Calculated properties

| Formula | Case | Functional | Remark | Theoretical mean position of the second-lowest impurity band in the band gap with respect to the valence band top [eV] | Theoretical onset of the second-lowest impurity band in the band gap above the VBM [eV] | Theoretical highest energy of the second in-gap impurity band from the bottom above the top of the valence band [eV] | Occupation of the second-lowest in-gap impurity band [%] | Ti projection of the second impurity band up from the bottom of the gap [%] | Weight on atoms neighboring Ti of the second-lowest impurity band in the band gap [%] |
|---|---|---|---|---|---|---|---|---|---|
| 3C-SiC:Ti (F-43m, [Ti] = 1.5×10²¹ cm⁻³, 3.12% of C sites) | periodic impurity array (q = 0), undoped r2SCAN latt. params., site sym. 3m, w/o SOC | LAK on r2SCAN geometries | not checked against measurements | 2.02 | 1.64 | 2.15 | 100 | 43 | 23 |